First-principles data

HSE06 on r2SCAN geometries run on amorphous oxide of In and Ga in the atomic ratio 2:1, In atom (bonded to 5 O; 2.83 Å from the defect) at interstitial H (charge -1; as a hydroxyl; nearest metals In at 2.6 Å, In at 2.6 Å, In at 2.8 Å, In at 2.9 Å and In at 3.3 Å) (remark: such values missed their lab check, which had only other elements; a learned potential made the glass; metals trap two of the electrons, and in HSE06 such forms are almost never as stable as charge +1) finished: ¹¹⁵In NMR quadrupolar coupling parameter C_Q = 159 MHz
CCSD(T)//ωB97X-D3(BJ) run on gaseous CrF5, name: chromium pentafluoride (remark: not checked against measurements; a large triples correction) finished: EA_vert = 5.05 eV, EA_adiab = 5.50 eV, first VDE of the corresponding monoanion = 5.88 eV